Computed values

Task: estimate the DFT-HSE06 result for CoPd₃PtNi₄ (Fmm2) (remark: doubtful: it includes the strain energy of another functional's geometry).
Answer: heat of formation -0.26 eV atom⁻¹

Q: What does PET-MAD-S 1.6 (machine-learned potential) give for Ba₂SrCaSe₄ (P2/m)?
A: The heat of formation is -2.37 eV atom⁻¹.

Q: What does rMS-RPBEl give for Hf4ZrAl (P-6)?
A: The heat of formation is -0.12 eV atom⁻¹.

Task: estimate the MACE-MPA-0 (machine-learned potential) result for Na6TeSeH2 (Fm-3m).
Answer: heat of formation -0.69 eV atom⁻¹